Q: What does HSE06 ΔSCF give for an N atom (bonded to 2 Si at 1.70 to 1.73 Å and 1 Ga at 1.86 Å; 2.9 Å from the defect's centre; 1.1 Å into the amorphous Si3N4 from the interface at the metal face (0001) of Al0.25Ga0.75N) at an N dangling bond (backed by two Si and one Al) with Se in place of the N (charge 0; 1.4 Å into the amorphous Si3N4 from the interface at the metal face (0001) of Al0.25Ga0.75N) in a stack of Si3N4 on the polar faces of Al0.25Ga0.75N (remark: atoms' shifts narrowly missed their lab check; one small model of the interface; includes this model's interface dipole)?
A: The N 1s binding energy shift referenced to the average in the interior of defect-free Al0.25Ga0.75N is -0.63 eV.

Q: What does r2SCAN ΔSCF on HSE06 geometries give for an N atom (bonded to 3 Si at 1.71 to 1.75 Å; 2.8 Å from the defect's centre; 6.4 Å into the amorphous Si3N4 from the other interface) at an N vacancy (charge +1; 6.2 Å into the amorphous Si3N4 from the interface) in a stack of SiO2 over Si3N4 (remark: atoms' shifts narrowly missed their lab check; one small model of the interface)?
A: The N 1s core-electron binding energy shift (ΔCEBE), zeroed at the interior average of the amorphous Si3N4 film without the defect is 0.55 eV.

Q: What does HSE06 ΔSCF on r2SCAN+rVV10 geometries give for an N atom (bonded to 2 C and Ti; one of 2 alike) of intact adsorbed Ti(NMe2)4 on hydroxylated (-111) face of monoclinic-phase ZrO2 bearing 4.5 bridging OH groups per square nanometer (θ = 0.75 nm⁻²) (remark: not checked against measurements; a bond of the surface opens)?
A: The N 1s binding energy minus that of N bonded to 2 C and Ti in gas-phase Ti(NMe2)4 is -0.38 eV.

Q: What does HSE06 ΔSCF on r2SCAN+rVV10 geometries give for an N atom (in NH; bonded to H, and to O of the surface; accepting an H bond from O) of reacted atomic N (turned into NH (with H from the slab, on O)) on (101) surface of α-cristobalite SiO2 with a single-silanol density of 4.9 nm⁻² (θ = 0.61 nm⁻²) (remark: not checked against measurements; other products may be lower; less sure, as electrons probably drifted into a level that the hole pulls down; about the mean of a spin-split line)?
A: The N 1s chemical shift referenced to the nitrogen atom bonded to 3 H in the free NH3 molecule is 1.51 eV.

Task: estimate the PBEsol ΔSCF on r2SCAN geometries result for interstitial Be in wurtzite GaN (P63mc) (charge +2, atom: N with 1 Be at 1.68 Å and 4 Ga at 2.03 to 2.10 Å, 1.7 Å from the defect) (remark: such values missed their lab check).
Answer: N 1s XPS chemical shift relative to the defect-free host 1.33 eV